(101) face of α-cristobalite (SiO2) bearing 4.9 single silanols (≡Si–OH) per square nanometre, reaction Zr-O-H* + Zr(NMe2)4 → Zr-O-Zr(NMe2)3* + HNMe2 (next cycle's ligand exchange; following O-H* + ZrCl4 → O-ZrCl3* + HCl and then O-ZrCl3* + H2O → O-ZrCl2(OH)* + HCl and then O-ZrCl2(OH)* + H2O → O-ZrCl(OH)2* + HCl and then O-ZrCl(OH)2* + H2O → O-Zr(OH)3* + HCl; the grafted Zr is bonded to one O and one OH of the surface), 1.63 nm² cell
functional: r2SCAN+rVV10
remark: so low a frequency is only rough
lower limit for the imaginary reaction-coordinate frequency of the activated complex: 166 cm^-1